Computed values

| crystal | case | theory | remark | result |
|---|---|---|---|---|
| OH-terminated amorphous SiO₂ (4.1 OH nm⁻²) | band of the bend of OH bonded to Si (mixed with the Si-O stretch of OH bonded to Si; umbrella of SiH3 bonded to O; the 2nd highest in wavenumber of 3 such; one mode per cell) at the reacting site after the step O-H* + SiH3(NiPr2) → O-SiH3* + HNiPr2, in-plane cell area of 1.5 nm² | rev-vdW-DF2 | such values missed their lab check in r2SCAN+rVV10; one small patch, and a learned potential made the glass; the product may have lower forms | harm. freq. 973 cm-1 |
| amorphous phase of InGaZnO₄ (270 K/ps quench) | Zn atom (bonded to 4 O; 3.92 Å from the defect) at an O vacancy (charge +2; the missing O was bonded to 2 In and 2 Zn; nearest metals In at 2.2 Å, In at 2.4 Å, Zn at 2.7 Å, Zn at 2.9 Å and Zn at 3.1 Å) | DFT (r2SCAN) | such values missed their lab check; a learned potential made the glass | C_Q(⁶⁷Zn) 30.2 MHz; EFG asymmetry parameter η 0.48 |
| hydroxylated monoclinic HfO₂(1̄11) slab carrying 2.3 bridging and 2.3 terminal OH groups per square nanometer | band of the bend of OH bonded to two Hf (the higher in wavenumber of 2 such; 2 modes per cell) at the reacting site before the step OH* + EtSH → SEt* + H2O, in-plane cell area of 1.3 nm² | r²SCAN+rVV10 | such values missed their lab check in r2SCAN+rVV10 | harmonic vibrational frequency of the band's lowest mode 1080 cm-1; highest harmonic frequency in the band 1088 cm-1 |
| Si(111) with a full layer of H, one on each top Si atom | etch step (*Si)SiCl3 + H(g) → *Si• + SiHCl3(g) (H• breaking the last Si-Si back bond), surface area of 1.15 nm² per cell | HSE06-D3(BJ)//r²SCAN+rVV10 with a ωB97M-V cluster correction | r2SCAN+rVV10 missed its lab check on barriers; no saddle was found; semilocal DFT tends to lower or remove radicals' barriers | overall activation energy with desorption included, taken as the largest climb from any state to a later one 0.40 eV |